* (101) surface of α-cristobalite SiO2 with a single-silanol density of 4.9 nm⁻², surface O atom (bonded to Si, and to Si of the adsorbate; 0.4 Å below the adsorbate-free surface's top heavy atom) beside the adsorbed product of the step O-H* + Si(nPr)(OMe)3 → O-Si(nPr)(OMe)2* + MeOH, areal coverage of 0.61 per square nanometer: PBEsol ΔSCF on r2SCAN+rVV10 geometries (remark: its lab check passed, but had no case like this; the product may have lower forms) core-level O 1s binding energy (from the vacuum level of the adsorbate-free surface, calibrated to one measured line) 537.96 eV, core-level O 1s binding-energy shift (relative to the substrate's own line) 0.02 eV
* bare monoclinic HfO2(-111), O atom (bonded to H and C, and to Hf of the surface) of intact adsorbed hexafluoroacetylacetone (enol), coverage 0.76 per nm²: PBEsol ΔSCF on r2SCAN+rVV10 geometries (remark: its lab check passed, but had no case like this; at best metastable, as a reacted form is lower) core-level O 1s binding energy (from the vacuum level of the adsorbate-free surface, calibrated to one measured line) 539.10 eV, core-level O 1s binding-energy shift (relative to the substrate's own line) 3.45 eV
* amorphous Al2O3 with a surface OH density of 7.2 nm⁻², surface O atom (bonded to H, and to Si of the adsorbate; donating an H bond to O; 0.9 Å below the adsorbate-free surface's top heavy atom) beside reacted SiCl2 (turned into Cl2HOSi (with OH from the slab, on Al)), areal coverage of 0.90 per square nanometer: PBEsol ΔSCF on r2SCAN+rVV10 geometries (remark: its lab check passed, but had no case like this; one small patch, and a learned potential made the glass; the surface is metastable, as it has a lower form; other products may be lower) core-level O 1s binding energy (from the vacuum level of the adsorbate-free surface, calibrated to one measured line) 536.93 eV, core-level O 1s binding-energy shift (relative to the substrate's own line) 0.89 eV
* bare amorphous InGaZnO4, surface O atom (bonded to Ga, and to C of the adsorbate; 0.4 Å above the adsorbate-free surface's top heavy atom) beside intact adsorbed CoCp(CO)2, coverage 0.86 per nm²: PBEsol ΔSCF on r2SCAN+rVV10 geometries (remark: its lab check passed, but had no case like this; one small patch, and a learned potential made the glass; a bond of the surface opens) core-level O 1s binding energy (from the vacuum level of the adsorbate-free surface, calibrated to one measured line) 537.44 eV, core-level O 1s binding-energy shift (relative to the substrate's own line) 1.36 eV